DFT results

the (010) Li₅N₄Re surface (Pmmn) (slab thickness = 13.4 Å) was studied in LDA, where its computed smallest direct gap equals 2.553 eV.

the (110) Ga₂SeSi surface (I4̄2d) (slab thickness = 10.0 Å) was studied in HISS, where its computed smallest direct gap equals 1.717 eV.

Within HSE06+D3(BJ), a sheet of HfTiSnS6 (R3) (2 layers) (remark: doubtful: the cells may differ in a second way, such as a distortion that only some of them made, so their differences needn't come from the stated change) is found to have a computed smallest direct gap of 1.803 eV.

A (100) film of ordered Cd₀.₆Zn₀.₄S (~8 Å slab cut parallel to {110} of the cubic parent structure, with O occupying the outermost S sites) was studied in sX-LDA, where its computed smallest direct gap equals 1.742 eV.

Within r²SCAN, the (100) AsCa₂CdSb surface (Cmc2₁) (slab thickness = 4.4 Å) is found to have a computed smallest direct gap of 0.596 eV.

Within r²SCAN, the (100) surface of Hg3ZnSe4 (I-42m) (6.0 Å film) is found to have a computed smallest direct gap of 1.442 eV.

Within N12-SX, the (112̄0) ordered Cd₀.₆Hg₀.₄Se₀.₂Te₀.₈ surface (R3m) (slab thickness = 4.5 Å) is found to have a computed smallest direct gap of 2.362 eV.

the (112̄0) CSScY surface (R3m) (slab thickness = 3.6 Å) was studied in HSE06, where its computed smallest direct gap equals 2.067 eV.

The (100) surface of Cd5OS4 (I-4m2) (8.1 Å film) was studied in HSE06 (remark: doubtful: the cells may differ in a second way, such as a distortion that only some of them made, so their differences needn't come from the stated change), where its computed smallest direct gap equals 2.148 eV.

Within GW (G0W0 from r2SCAN), the (112̄0) NaRhS₂ surface (P3̄m1) (slab thickness = 9.0 Å) is found to have a computed smallest direct gap of 1.318 eV.

the (0001) Bi₂S₃ surface (R3̄c) (slab thickness = 6.2 Å) was studied in vdW-DF3-opt2, where its computed smallest direct gap equals 1.162 eV. When Bi2S3 (Pnma) is measured, the smallest direct gap is 1.7 eV (electrodeposited film).

Within SOGGA, the (112̄0) ordered Mg₀.₅Cd₀.₂₅Zn₀.₂₅O surface (P3m1) (slab thickness = 8.3 Å) is found to have a computed smallest direct gap of 1.424 eV.